Calculated properties

the reactant complex of the gas-phase reaction Hf(MeCp)2(CH3)2 + SiF(OH)(OSiH3)2 → Hf(OSiF(OSiH3)2)(MeCp)2(CH3) + CH4, singlet; second reactant: a molecular model of a silanol beside a fluoride; surface modeled: silica; ωB97X-D3(BJ); Hf-C bond length (bond that breaks during the reaction) 2.28 angstrom; Mayer bond order (MBO) of the Hf–C bond cleaved during the reaction 0.98; H-O bond length (bond that breaks during the reaction) 0.97 angstrom; Mayer bond order (MBO) of the H–O bond cleaved during the reaction 0.86; r(Hf–O) for the bond made in the reaction 3.96 angstrom; Hf-O MBO (bond formed on reaction) 0.02
a C dangling bond (backed by three C) near the interface of SiO2 on diamond(111), 0.9 Å into the diamond from interface 1; HSE06 (remark: one site in one model); total spin moment in charge state +1 0.00 μ_B; nearest-neighbor distance of the C atom, to C, charge state +1 1.461 angstrom; IAO atomic charge of C for the defect in charge state +1 0.28 e
near-interface V_O at Si(001)/SiO₂, interface model 3, 0.9 Å into the Si from interface 1, total charge 0, reaction: Si-Si + H2 → Si-H + H-Si; r2SCAN + harmonic transition-state theory (remark: one path at one site in one model; only H's modes are counted; no tunnelling; not checked against measurements); hydrogen/deuterium rate ratio of the forward reaction at 125 °C 2.2; hydrogen/deuterium rate ratio of the forward reaction at 400 °C 2.0; factor by which the reverse reaction is faster with hydrogen than with deuterium at 125 °C 2.1; factor by which the reverse reaction is faster with hydrogen than with deuterium at 400 °C 1.7
cubic gold (Fm3̄m), Ti diffusing by the vacancy mechanism, on Au's site, paired with a vacancy of Au; RPBE on r2SCAN geometries (remark: not checked against measurements; a moment differs between the k-meshes); binding energy of the solute–vacancy pair (positive values mean binding) 0.04 eV
amorphous oxide of In and Zn in the atomic ratio 1:3, O atom (bonded to 1 In and 3 Zn at 1.95 to 2.09 Å), defect-free, quenched sample 7; LAK on r2SCAN geometries (remark: such values missed their lab check; a learned potential made the glass); ¹⁷O quadrupole coupling constant (C_Q) 2.04 MHz
the gas-phase protolysis W(OH)2Cl3 + H2O → W(OH)3Cl2 + HCl; transition-state theory with Eckart tunneling on PW6B95-D3(BJ)//ωB97X-D3(BJ) (remark: the same calculation in ωB97M-V missed its lab check on rates; strong spin-orbit coupling is left out); log₁₀ of the second-order rate constant (cm³ molecule⁻¹ s⁻¹) in the infinite-pressure limit at 100 °C -15.9; log₁₀ of the second-order rate constant (cm³ molecule⁻¹ s⁻¹) in the infinite-pressure limit at 200 °C -15.5; log₁₀ of the second-order rate constant (cm³ molecule⁻¹ s⁻¹) in the infinite-pressure limit at 300 °C -15.2; log₁₀ of the second-order rate constant (cm³ molecule⁻¹ s⁻¹) in the infinite-pressure limit at 400 °C -14.9
As dangling bond backed by one each of As, Ga and In, with an O atom added, near the interface of Al₂O₃ on As-terminated In₀.₅Ga₀.₅As(001), 0.9 Å into the In0.5Ga0.5As from interface 1, the upper As-terminated (001) face of In0.5Ga0.5As against Al2O3; TASK (remark: one site in one model; one charge is only metastable; a lower structure may be missing; the passivant also bonds to other atoms; the same calculation in HSE06 missed its lab check); ε(+1/0) − E_VBM, In₀.₅Ga₀.₅As -0.33 eV; ε(+1/-1) − E_VBM, In₀.₅Ga₀.₅As -0.80 eV; ε(0/-1) − E_VBM, In₀.₅Ga₀.₅As -1.26 eV
ZrSi2 (Cmcm), free-standing 0.48 nm thick (110) film, 8 atomic layers, both faces Si-terminated and cut 0.37 Å above the next Si layer; PBEsol on rescaled r2SCAN geometries (remark: this method missed its lab check on elements' work functions; partly reconstructed from the ideal cut); electron work function 4.63 eV
amorphous indium gallium zinc oxide with an atomic ratio of In:Ga:Zn = 3:2:1, In atom (bonded to 5 O at 2.07 to 2.28 Å), defect-free, quenched sample 6; r2SCAN with semicore states (remark: such values missed their lab check, which had only other elements; a learned potential made the glass); ¹¹⁵In nuclear quadrupole coupling constant (C_Q) -224 MHz
beta-silicon nitride, Ir dopant on a Si site, charge -1, spin 1, about Cs symmetry, nucleus: Si with 4 N at 1.66 to 1.76 Å, 2.98 Å from the atom with the most spin, mean of 2 alike; PBEsol on HSE06 geometries (remark: the ground state is unsure; the isotropic part lacks core polarization); A_iso(²⁹Si) -9.93 MHz; anisotropic HF interaction constant b for ²⁹Si (defined by A∥ = a + 2b) 0.72 MHz
monoclinic hafnium oxide, W–Sn defect pair (W(Hf)–Sn(Hf)), charge 0, spin 1, about C1 symmetry, nucleus: Sn with 7 O at 2.03 to 2.35 Å, part of the defect, 3.41 Å from the atom with the most spin; DD-PBE0 on HSE06 geometries; local spin population from Voronoi analysis 0.014 electrons
Pca2₁ HfO₂ with Y on 6.25% and Nb on 6.25% of the cation sites, clamped to the polar phase's (001) plane at +2% biaxial strain, in its own lowest orientation, one quasi-random Hf28Y2Nb2O64 cell; HSE06 on r2SCAN+rVV10 geometries (remark: not checked against measurements); shift of the highest occupied level from its position in the polar Pca2_1 film, using anion alignment -0.02 eV; conduction-band offset relative to the polar Pca21 film (anion-aligned) 0.00 eV
one Ti atom adsorbed on 2% biaxially tensile-strained free-standing pristine monolayer 1H-WSe₂; RPBE on r2SCAN+rVV10 geometries (remark: the same calculation in r2SCAN+rVV10 missed its lab check; at its deepest site the atom has taken the place of one W, which it pushed off); binding energy at the most stable site, relative to the free atom (positive = bound) 2.21 eV
amorphous oxide of In and Zn in the atomic ratio 2:1, O atom (bonded to 2 In and 1 Zn at 2.07 to 2.10 Å), defect-free, quenched sample 4; LAK on r2SCAN geometries (remark: such values missed their lab check; a learned potential made the glass; the sign means little, as η is near 1); ¹⁷O quadrupole coupling constant (C_Q) -1.14 MHz
amorphous indium gallium zinc oxide with an atomic ratio of In:Ga:Zn = 1:1:2, O atom (bonded to 2 Ga and 1 Zn; 3.18 Å from the defect) at an O vacancy holding one H (charge +1; as H on metal; the missing O was bonded to 2 Ga and 1 Zn; nearest metals Ga at 1.7 Å, Zn at 2.1 Å, Ga at 2.4 Å, Zn at 3.5 Å and Zn at 3.6 Å); LAK on r2SCAN geometries (remark: such values missed their lab check; a learned potential made the glass); ¹⁷O quadrupole coupling constant (C_Q) 5.01 MHz
amorphous phase of GeS₂, reaction Ge-S + HCl → Ge-Cl + H-S of one molecule with one Ge-S bond, at one 2.34 Å bond picked for a low transition state, with the attacked Ge bonded to 2 S, and the leaving S to 2 Ge at an angle of 83° to the bond; r2SCAN+rVV10 (remark: a learned potential made the glass); calculated HOMO–LUMO gap at Γ of the initial molecule-free cell 1.96 eV; calculated E_g (supercell, Γ, pre-reaction complex) 1.90 eV; calculated gamma-point energy gap of the simulation cell at the TS geometry 1.89 eV; calculated Γ-point band gap of the product supercell 2.05 eV